Calculated properties

r2SCAN predicts that Be1 Mg1 O4 Zn2 (I-42m, No. 121) (300 K) has a size of cubic forces relative to harmonic forces in per cent for classical thermal motion of 19, a 4ph percentage of the scattering rate of heat-carrying modes of 5 and a Wigner coherence term as a percentage of total κL of 1.

r2SCAN + spin-orbit coupling gives n-type carriers in Cu3 S3 Te1 V1 (R3m, No. 160) (remark: The undoped crystal's own electrons and holes change the coefficient by 10 μV/K or more up to 10¹⁸ per cm³ at 600 K and up to 10¹⁹ at 900 K, and the second set's often at heavier doping and lower temperature too. Those values, of which some even have their sign reversed, hang on the gap, and on giving electrons and holes the same relaxation time. r2SCAN usually makes a gap too narrow. HSE06 gives these bands a gap of 1.56 eV) a thermoelectric power at 300 K and a carrier density of 1e+18 cm⁻³ of -681 uV/K, a thermoelectric power at 300 K and a carrier density of 1e+19 cm⁻³ of -483 uV/K, a thermoelectric power at 300 K and a carrier density of 1e+20 cm⁻³ of -289 uV/K and a thermoelectric power at 300 K and a carrier density of 1e+21 cm⁻³ of -120 uV/K.

r2SCAN gives Ag2 Ge1 Hg1 S3 Te1 (Cm, No. 8) a slope of the VB edge energy vs. temperature at T = 300 K in a fixed cell of 0.08 meV/K, a shift of the valence band top due to zero-point vibrations in a fixed cell of 30 meV and a valence band edge shift at 300 K (fixed lattice) of 42 meV.

r2SCAN gives Ag3 As1 O4 (P-43n, No. 218) (remark: has imaginary modes) a wavenumber of the most imaginary phonon mode of -28 cm-1.

r2SCAN + spin-orbit coupling predicts that n-type carriers in Cd2 Hg1 Te3 (Cmc21, No. 36) (remark: The undoped crystal's own electrons and holes change the coefficient by 10 μV/K or more up to 10¹⁸ per cm³ at 900 K, and the second set's often at heavier doping and lower temperature too. Those values hang on the gap, and on giving electrons and holes the same relaxation time. r2SCAN usually makes a gap too narrow. HSE06 gives these bands a gap of 0.76 eV) has a thermoelectric power at 600 K and a carrier density of 1e+18 cm⁻³ of -229 uV/K and a thermoelectric power at 600 K and a carrier density of 1e+19 cm⁻³ of -91 uV/K.

r2SCAN gives Ca7 Cl2 H12 (P-6, No. 174) (300 K) a lattice thermal conductivity κL in the a direction of 5.9 W/m-K, a κL along b of 5.9 W/m-K and a κph ∥ c of 10 W/m-K.

r2SCAN and r2SCAN+rVV10 gives As1 S2 Te1 (P1, No. 1) (remark: signs depend on the cell's orientation) an ionic Pockels coefficient r22 of 7.44 pm/V, an ionic Pockels coefficient r33 of 1.42 pm/V, an ionic Pockels coefficient r62 of 1.62 pm/V, an ionic Pockels coefficient r42 of 0.04 pm/V, an ionic Pockels coefficient r23 of 0.37 pm/V and an ionic Pockels coefficient r12 of 0.49 pm/V.

r2SCAN gives CaMg3O4 (Cmmm) (remark: without LO-TO splitting) an ω_max(Γ) of 592 cm-1.

r2SCAN+U and HSE06 gives perovskite YFeO3 an ion-clamped dielectric constant of 4.96, an ionic permittivity of 19.3, an index of refraction of 2.23, a linear birefringence of 0.051, a reflectivity below the band gap of 0.144 and an electronic dipole polarizability of 7.67 Å³ per formula unit. Measurements on it find a size of the birefringence of 0.034 (single crystal, n_a - n_b, light along c, wavelengths 1100-1800 nm; later compensator data somewhat smaller, polarization rotation spectrum).

r2SCAN+rVV10 gives Ag2 Al1 Mn1 Te4 (I-4, No. 82) a √⟨u_c²⟩ of Te at 298 K of 0.148 Å and an rms displacement of Te perpendicular to c at 298 K of 0.145 Å.

r2SCAN+rVV10 predicts that Ag3 Ga2 In1 Se6 (I-4, No. 82) has a shortest Ga–Se bond length of 2.41 Å, a shortest In–Se bond length of 2.59 Å and a shortest Ag–Se bond length of 2.62 Å.

r2SCAN predicts that 4H-Ag (P63/mmc) has an energy below which phonons contribute half of the electrical resistivity at 77 K of 12 meV.

r2SCAN predicts that AgTaWO6 (R3) (remark: signs depend on the cell's orientation) has a piezoelectric coefficient e11 of 0.13 C m⁻², a piezoelectric coefficient e14 of -1.50 C m⁻², a piezoelectric coefficient e15 of 6.44 C m⁻², a piezoelectric coefficient e22 of 5.53 C m⁻², a piezoelectric coefficient e31 of 1.66 C m⁻² and a piezoelectric coefficient e33 of 2.73 C m⁻².

r2SCAN+rVV10 predicts that PtSnSe4 (P2/m) has an rms displacement of Pt along the a axis at 298 K of 0.068 Å, a Pt rms displacement from equilibrium along b, ⟨u_b²⟩^(1/2), at 298 K of 0.066 Å, a √⟨u_c²⟩ of Pt at 298 K of 0.105 Å, an rms displacement of Sn along the a axis at 298 K of 0.079 Å, a Sn rms displacement from equilibrium along b, ⟨u_b²⟩^(1/2), at 298 K of 0.080 Å and a √⟨u_c²⟩ of Sn at 298 K of 0.135 Å.

r2SCAN gives Bi2 O9 Si3 (P63/m, No. 176) a heat capacity per unit mass at 300 K of 0.367 kJ/(kg K).

r2SCAN+rVV10 gives ottemannite Sn2S3 (Pnma, No. 62) (remark: without LO-TO splitting) an ω_max(Γ) of 323 cm-1.